With r2SCAN+rVV10, we obtain for a surface Si atom (bonded to 3 Si, and to Hf of the adsorbate; 0.1 Å below the adsorbate-free surface's top heavy atom; one of 2 alike) beside intact adsorbed HfCl4 on bare Si(100), with buckled dimers (p(2×2)) (coverage 0.85 per nm²) (remark: at best metastable, as a reacted form is lower) a shortest bond length Si-Si of 2.37 Å, a longest bond length Si-Si of 2.40 Å and a bond length Si-Hf (to the adsorbate) of 2.99 Å.